- bare cubic TaN(100), recoil ejection of N from the surface, kick 50° from the outward normal at a random open azimuth to the N atom, which has 5 N-Ta bonds to the surface and is outermost, 0.77 nm² cell at 0 K, one trajectory after a recoil of 11.22 eV: r2SCAN molecular dynamics mag. moment on the N (atomic spheres, 74.46 fs) 1.81 Bohr magnetons